Simulation summary

| Compound | Space group | Theory | Remark | Lowest zone-centre optic mode frequency (negative when imaginary) [cm-1] |
|---|---|---|---|---|
| trigonal S | P3121 | MACE-MPA-0 (machine-learned potential) | doubtful: it relaxed to a cell whose proportions differ from the given one's by over 8% | 70.02 |